Calculated properties

PtCuZn₃ in No. 15 was studied in PBEsol, where its wavenumber of the lowest-lying optical phonon at the Brillouin zone centre (negative if imaginary) equals 55.83 cm^-1.
Within PBEsol, a tin dopant on an indium site (SnIn) in InGaSb₂ in No. 26 (site fraction 1/8) (remark: doubtful) is found to have a substitution energy E_sub of 0.46 eV.
Within PBEsol, a (100) slab of CuIrS₂ in No. 12 (11.7-Å-thick slab) is found to have a theoretical energy band gap of 0.20 eV.
Neutral antisite rhodium on the gold sublattice (RhAu) (site 1 of 2) in Ba₈RhAu₄ in No. 166 (relative to the pure elements, supercell of 26 atoms) was studied in PBEsol, where its E_form equals 1.73 eV.